Simulation summary

When tetragonal TaRhPt2 [P4/mmm] is calculated with SevenNet-l3i5 (machine-learned potential), the bulk modulus is 275 GPa.

We ran MACE-MPA-0 (machine-learned potential) on trigonal GaSbTeO6 [P312] and found that its bulk modulus is 66 GPa.

When hexagonal CaRh3SnGe [P-6m2] is calculated with hybrid DFT (HSE06), the bulk modulus is 136 GPa.

We ran SevenNet-l3i5 (machine-learned potential) on tetragonal TiIrNiZn [I-4m2] and found that its bulk modulus is 190 GPa.

When orthorhombic Mg4SSe2Te [Pmm2] is calculated with HISS, the bulk modulus is 50 GPa.

When triclinic CaInGaTe2S2 [P1] is calculated with PET-MAD-S 1.6 (machine-learned potential), the bulk modulus is 22 GPa.

When cubic K2YO6I [Fm-3m] is calculated with rVV10, the bulk modulus is 117 GPa.

We ran DFT (PBEsol) on KScS2 [P-3m1] and found that its bulk modulus is 52 GPa.